First-principles data

1. U4Co3Ni in R3m: derived from the RPA on the volume (on r2SCAN's orbitals) density by the RPA 16.69 g/cm³
2. HfLi$_{2}$O$_{6}$Te in R3: derived from the RPA on the volume (on r2SCAN's orbitals) density by the RPA 6.09 g/cm³
3. H$_{2}$N$_{2}$O$_{4}$Si$_{3}$ in C2/c: derived from the RPA on the volume (on r2SCAN's orbitals) density by the RPA 2.46 g/cm³
4. AuCoO$_{2}$ in P6$_{3}$/mmc: derived from the RPA on the volume (on r2SCAN's orbitals) density by the RPA 10.77 g/cm³
5. Al$_{3}$Fe$_{6}$Mn in P2$_{1}$/m: derived from the RPA on the volume (on r2SCAN's orbitals) density by the RPA 6.14 g/cm³
6. HNO$_{3}$Si$_{2}$ in P2$_{1}$: derived from the RPA on the volume (on r2SCAN's orbitals) density by the RPA 2.34 g/cm³
7. O$_{2}$Si in Cmc2$_{1}$: derived from the RPA on the volume (on r2SCAN's orbitals) density by the RPA 2.05 g/cm³ [expt.: O2Si (amorphous, fused quartz): density 2200 kg/m³ (298 K)]